Computed values

Ba2UMnO6 (Fm-3m, #225) by r2SCAN -> cell volume per atom 15.1 Å3/atom
wolframite-type NiMoO4, Bi substitutional on Mo, 1/8 substitution by SOGGA (remark: not the ground state) -> theoretical energy gap between occupied and unoccupied states 0.000 eV
ScAsTe (P4/nmm, #129) by PBEsol -> elastic tensor component C33 120.7 GPa, elastic tensor component C44 35.09 GPa, polycrystalline Poisson's ratio ν (Hill average) 0.268, vL (polycrystal) 4.652 km/s, S-wave velocity of the polycrystalline material 2.620 km/s, ΘD (elastic) 312.8 K
Li2NiO3 (010) surface (C2/m, #12), 4.2 Å slab by PBEsol+SOC -> magnetic moment per atom 0.36 μB per atom
LiCrSe2, (11-20) film, about 7 Å thick ({110} on the underlying cubic axes), with K for the outermost Li by HSEsol -> max. atomic spin moment ms 3.256 μB
B7P4AsSb2 (Cm, #8), neutral B monovacancy (site 5 of 7), 28-atom supercell, elemental reference states by HSE06 (remark: doubtful: it includes the strain energy of another functional's geometry) -> E_f 2.24 eV
Ti2Ni3Cu (P-3m1, #164) by PET-OMat-S (machine-learned potential) -> elastic tensor component C44 24.56 GPa, polycrystalline Poisson's ratio ν (Hill average) 0.385, vL (polycrystal) 5.469 km/s, S-wave velocity of the polycrystalline material 2.361 km/s, ΘD (elastic) 340.8 K
AuCu (Pm-3m, #221), Pt substitutional on Au, 1/16 substitution by optB86b-vdW -> DOS near EF (about ±0.4 eV) 0.294 states/eV per atom
Sc2SiSe (Cmcm), (110) surface, 7.6 Å film by LDA -> DOS near EF (about ±0.2 eV) 0.838 states/eV per atom
RhCo5Ni2 (100) surface (Pmmn, #59), 10.1 Å slab by HSE06 (remark: doubtful: the cells may be in different spin or electronic states, so their differences needn't come from the stated change) -> magnetic moment per atom 1.58 μB per atom
FeCo4Ni8 (C2/m), (001) surface, 10.1 Å film by HSE06 (remark: doubtful: it includes the strain energy of another functional's geometry) -> E_surf 1.83 J m-2
TiSnS3Se, neutral Se monovacancy (next to 2 Sn and 1 Ti) in a sheet, 36-atom supercell, elemental reference states by GAM (remark: doubtful: it includes the strain energy of another functional's geometry) -> E_f 0.26 eV